At the r2SCAN+U+rVV10 level, monoclinic K2TlCrBr6 in P21/c shows a distance to the next valence band of its spin of 0.00 eV.
According to DFT-r2SCAN, Na2AuF8 in C2/m has a distance to the next valence band of its spin of 0.25 eV and a distance to the valence top of the other spin of 0.43 eV.
At the r2SCAN+U level, hexagonal Fe2BP3O12 in P63/m shows a distance to the next valence band of its spin of 0.00 eV.
According to DFT-r2SCAN, LiPd2O4 in Imma has a distance to the next valence band of its spin of 0.00 eV.
According to DFT-r2SCAN, orthorhombic FrCuGaF6 in Imma has a distance to the next valence band of its spin of 0.66 eV.
At the r2SCAN+U level, trigonal CsRbWF6 in P-31c shows a distance to the next valence band of its spin of 0.00 eV.
At the r2SCAN+U+rVV10 level, monoclinic RbAgCoCl6 in C2 shows a distance to the next valence band of its spin of 0.00 eV.
At the DFT-r2SCAN level, tetragonal Cu2Te2O5Cl2 in P-4 shows a distance to the next valence band of its spin of 0.00 eV.
At the r2SCAN+U level, monoclinic Na2Li2NiTeO6 in C2 shows a distance to the next valence band of its spin of 0.07 eV.
At the DFT-r2SCAN level, monoclinic CuZnP2O7 in P21/c shows a distance to the next valence band of its spin of 0.05 eV.
According to r2SCAN+U, cubic SrCaFeNbO6 in F-43m has a distance to the next valence band of its spin of 0.00 eV.
According to r2SCAN+U, monoclinic MnFe3(PO4)4 in Pm has a distance to the next valence band of its spin of 0.40 eV.
At the r2SCAN+rVV10 level, triclinic C20H26MnN4O12S2 in P-1 shows a distance to the next valence band of its spin of 0.16 eV and a distance to the valence top of the other spin of 1.96 eV.
At the DFT-r2SCAN level, rhombohedral CuInF6 in R-3 shows a distance to the next valence band of its spin of 0.00 eV.
According to r2SCAN+U, tetragonal BaGdNiFeO5 in P4mm has a distance to the next valence band of its spin of 1.06 eV.
At the r2SCAN+U+rVV10 level, orthorhombic MoN2F5 in Immm shows a distance to the next valence band of its spin of 2.41 eV.
According to r2SCAN+U, cubic Sr2CoMoO6 in Fm-3m has a distance to the next valence band of its spin of 0.00 eV.
According to DFT-r2SCAN, Ca2PtPuO6 in C2/m has a distance to the next valence band of its spin of 0.12 eV.
At the DFT-r2SCAN level, tetragonal Na2GdYO4 in I-4m2 shows a distance to the next valence band of its spin of 0.00 eV.
At the DFT-r2SCAN level, LiCe2AgO2Te2 in P-4m2 shows a distance to the next valence band of its spin of 0.00 eV and a distance to the valence top of the other spin of 0.92 eV.
At the DFT-r2SCAN level, tetragonal SrEuTiO4 in I4mm shows a distance to the next valence band of its spin of 0.00 eV.
According to r2SCAN+rVV10, NiPSe3 in R-3 has a distance to the next valence band of its spin of 0.01 eV.
According to r2SCAN+U, rhombohedral BiCrO3 in R3m has a distance to the next valence band of its spin of 0.11 eV.
At the r2SCAN+rVV10 level, triclinic C20H10CoN12 in P-1 shows a distance to the next valence band of its spin of 0.25 eV.
At the r2SCAN+U+rVV10 level, monoclinic Fe2SbBr8 in C2/m shows a distance to the next valence band of its spin of 0.30 eV.
At the r2SCAN+U level, trigonal LiZnFeF6 in P321 shows a distance to the next valence band of its spin of 0.00 eV.
At the r2SCAN+rVV10 level, NaBa2CeS4 in P2/m shows a distance to the next valence band of its spin of 1.45 eV and a distance to the valence top of the other spin of 1.49 eV.
According to r2SCAN+U, monoclinic Ta2VO6 in C2/m has a distance to the next valence band of its spin of 0.00 eV.
At the r2SCAN+U level, trigonal KFe(SO4)2 in P-3 shows a distance to the next valence band of its spin of 0.00 eV.
According to r2SCAN+U, monoclinic NaFeAs2O7 in C2 has a distance to the next valence band of its spin of 0.02 eV.
At the DFT-r2SCAN level, orthorhombic CePtH5 in Imm2 shows a distance to the next valence band of its spin of 0.42 eV.
At the r2SCAN+U+rVV10 level, FeGaCl6 in Cm shows a distance to the next valence band of its spin of 0.00 eV.